{"formula": "diamond cubic silicon", "sg": "#227", "case": "Fe interstitial (Feᵢ), charge +1, spin 3/2, about C3v symmetry, nucleus: Si with 4 Si at 2.33 to 2.35 Å, 4.8 Å from the atom with the most spin", "xc": "PBEsol on HSE06 geometries", "remark": "the isotropic part lacks core polarization", "isotropic ²⁹Si hyperfine coupling a [MHz]": -0.52, "axial ²⁹Si hyperfine coupling b (A∥ = a + 2b) [MHz]": -1.46}